| compound | space group | theory | calculated smallest direct gap [eV] |
|---|---|---|---|
| rhombohedral ZnCd4Mg2S7 | R-3m, No. 166 | HSE06 | 1.587 |